Computed values

Within SevenNet-0 (machine-learned potential), Ti2RuB2 (P4/mbm) is found to have a formation enthalpy of -0.8 eV/atom.

InTi2W (P4/mmm) was studied in GGA-PBEsol, where its lowest optical phonon frequency at Γ (imaginary shown as negative) equals 122.9 cm-1.

AlB4N5 (I-4m2) (-1.5% biaxial strain parallel to (001)) was studied in GFN1-xTB (tight binding), where its E_strain equals 6.380 meV atom⁻¹ and its average in-plane stress (tensile positive) equals -10.10 GPa.

Within GGA-PBEsol, CdInSSb (R3m) is found to have a cell volume per atom of 30 Å^3/atom.

MoO4Sn (P213) (+3% biaxial strain parallel to (001)) was studied in r²SCAN, where its theoretical density equals 4.473 g/cm^3, its mean nearest-neighbour distance equals 1.830 Å, its d_min(O–first shell) equals 1.742 Å, its longest O bond length in the first coordination shell equals 1.780 Å and its εzz (z normal to the (001) plane) equals -0.916 %.

Cd2Hg4STe5 (P3m1) ([1-100] axis strained uniaxially by +0.5%) was studied in PET-MAD-S 1.6 (machine-learned potential), where its cell volume per atom equals 34 Å^3/atom.

Within DFT-LDA, Au2CdSiTe4 (I-42m) is found to have a formation enthalpy of 0.0 eV/atom.

Within GGA-PBEsol, ringwoodite (magnesium orthosilicate) ((110) plane strained biaxially by +3%, remaining dimensions unchanged) is found to have an E_strain of 21.85 meV atom⁻¹ and an average in-plane stress (tensile positive) of 11.58 GPa.

Within GGA-PBEsol, NiSiTa (F-43m) ((001) plane strained biaxially by +2%, remaining dimensions unchanged) (remark: without LO-TO splitting) is found to have a highest phonon wavenumber at q = 0 (without LO–TO splitting) of 297 cm-1.

Within DFT-LDA, V2IrC (R3m) (+1% uniaxial strain along [11-20], other dimensions held) is found to have a density of states within about 0.2 eV of the Fermi energy of 0.634 states/eV per atom and an average electron speed at the Fermi level of 2.943 10⁵ m/s.

Within CAM-B3LYP, AlAsHNa (P63mc) (at the lattice parameters of NaAlPH) is found to have a computed min. direct gap of 6.592 eV.

BIr2LaZn2 (P4/mmm) was studied in GGA-PBEsol, where its lowest optical phonon frequency at Γ (imaginary shown as negative) equals 36.27 cm-1, its ab-plane electron-phonon resistivity at room temperature equals 26.63 μΩ·cm, its phonon-limited resistivity along the c axis at room temperature equals 20.85 μΩ·cm, its electron-phonon coupling strength λ equals 0.150 and its electron MFP at room temperature equals 14.33 nm.